DFT results

Gd3Cu2CmO8 (P4mm) by r²SCAN => total magnetic moment 0.00 μB per formula unit